First-principles data

formula, space group, case, functional, remark, total spin magnetic moment of the cell [μ_B], maximum local spin moment [μ_B]
GaRhVTi, F-43m, "Ag on the Rh site, on 1 of 8 sublattice sites", r2SCAN+rVV10, -, 26, 2.487
eulytine (Bi4Si3O12), -, "Pt on the Bi site, on 1 of 8 sublattice sites", PBEsol, -, 1, 0.466
Pt5Ti5Ge3Si2, R3m, "Au on the Pt site (site 2 of 5), x_Au = 6.67%", r2SCAN+D3(BJ), doubtful, 1, 0.432
BeRbI3, C2/m, "neutral I-site vacancy (3-fold site), 30-atom supercell", r2SCAN, -, 1, 0.214
Al4GaB3N8, Cm, "neutral interstitial N, 48-atom supercell", r2SCAN+D3(BJ)-ATM, doubtful: the cell isn't fully relaxed, 1, 0.246
MoGe5N8, Pmma, closely spaced impurity pair, HISS, doubtful, 2, 0.697
GaInS3, P61, "Hf on the In site, on 1 of 6 sublattice sites", LDA, "doubtful: the moment doesn't fit the electron count, so bands are partly filled on this k-mesh", 0.874, 0.235
ZrBa2GeO6, Fm-3m, "neutral Ge-site vacancy, 40-atom supercell", PBEsol, "doubtful: the moment doesn't fit the electron count, so bands are partly filled on this k-mesh", 3.333, 0.454